{"formula": "Ru(acac)2(CO)2 adsorbed on Ru(10-15) precovered with 5.9 CO per nm²", "case": "1.69 nm² cell, acac: acetylacetonate", "xc": "r2SCAN+rVV10//rev-vdW-DF2", "remark": "the same calculation in rev-vdW-DF2 missed its lab check on clean surfaces; an adsorbed state may be short-lived; it binds differently on the clean surface", "coverage-induced change in adsorption energy from the clean surface (positive if weaker) [eV]": 0.47}
{"formula": "CH2CH2OH(ads) on Ir(111) with an initial EtCp coverage of 1.9 per nm²", "case": "1.61 nm² cell", "xc": "rev-vdW-DF2", "remark": "this method missed its lab check on clean surfaces; the clean surface's cell may differ in width", "coverage-induced change in adsorption energy from the clean surface (positive if weaker) [eV]": 0.22}